Simulation summary

crystal	space group	case	theory	remark	result
monoclinic InGa5Te3Se3	Cm	+1% strain applied along the [010] axis	r²SCAN+D3(BJ)	-	energy relative to the unstrained structure 0.616 meV/atom; uniaxial tensile stress (negative in compression) 0.677 GPa
tetragonal Li2ClI	I-42d	+1.5% (001) biaxial strain	DFT-LDA	-	energy relative to the unstrained structure 0.517 meV/atom; mean in-plane normal stress in the tension-positive convention 0.212 GPa
monoclinic PbCdSn2Te4	P2/m	-1.6% strain applied along the [001] axis	HSE06 hybrid DFT	-	energy relative to the unstrained structure 1.227 meV/atom; uniaxial tensile stress (negative in compression) -0.761 GPa
orthorhombic AgC2N3 (silver dicyanamide)	Pnma	-2% strain applied along the [001] axis	DFT (PBEsol)	doubtful: the cell isn't fully relaxed	energy relative to the unstrained structure 0.167 meV/atom; uniaxial tensile stress (negative in compression) -0.142 GPa
trigonal Al3As2Sb	P3m1	+2% (0001) biaxial strain	PET-MAD-S 1.6 (machine-learned potential)	-	energy relative to the unstrained structure 8.034 meV/atom; mean in-plane normal stress in the tension-positive convention 2.502 GPa
wurtzite magnesium selenide	-	-1.2% (10-10) biaxial strain	SOGGA11	-	energy relative to the unstrained structure 1.399 meV/atom; mean in-plane normal stress in the tension-positive convention -0.610 GPa
orthorhombic In2Ga3P2As3	Imm2	-2% (001) biaxial strain	PET-MAD-S 1.6 (machine-learned potential)	-	energy relative to the unstrained structure 5.780 meV/atom; mean in-plane normal stress in the tension-positive convention -2.013 GPa
rhombohedral bismuth(III) selenide	R-3m	-1.2% strain applied along the [11-20] axis	optB88-vdW	-	energy relative to the unstrained structure 0.815 meV/atom; uniaxial tensile stress (negative in compression) -0.715 GPa
rhombohedral ZnAlSbTe	R3m	+1% strain applied along the [1-100] axis	DFT (PBEsol)	-	energy relative to the unstrained structure 0.626 meV/atom; uniaxial tensile stress (negative in compression) 0.705 GPa
rocksaline MgMoN2	-	+1% strain applied along the [0001] axis	DFT (PBEsol)	-	energy relative to the unstrained structure 1.436 meV/atom; uniaxial tensile stress (negative in compression) 5.036 GPa
trigonal Cd5Hg3S8	P3m1	-3% (0001) biaxial strain	Stillinger-Weber (force field)	-	energy relative to the unstrained structure 18.88 meV/atom; mean in-plane normal stress in the tension-positive convention -4.201 GPa
tetragonal CsKNa2Te2	P4mm	+1.2% (110) biaxial strain	r2SCAN meta-GGA	-	energy relative to the unstrained structure 1.087 meV/atom; mean in-plane normal stress in the tension-positive convention 0.370 GPa
YSi2	P6/mmm	+3.6% uniaxial strain along [1-100], other dimensions held	r2SCAN meta-GGA	doubtful	energy relative to the unstrained structure 6.408 meV/atom
wolframite-type magnesium molybdate	-	-2.4% (001) biaxial strain	r2SCAN meta-GGA	-	energy relative to the unstrained structure 10.50 meV/atom; mean in-plane normal stress in the tension-positive convention -6.708 GPa
Ca3AlO	Pm-3m	+1% uniaxial strain along [110]	DFT (PBEsol)	doubtful: the k-mesh, or the interpolation on it, may be too coarse	energy relative to the unstrained structure 0.618 meV/atom; uniaxial tensile stress (negative in compression) 0.893 GPa
SiSn	P63mc	-1% biaxial strain in the (0001) plane	DFT-LDA	-	energy relative to the unstrained structure 2.664 meV/atom; mean in-plane normal stress in the tension-positive convention -1.667 GPa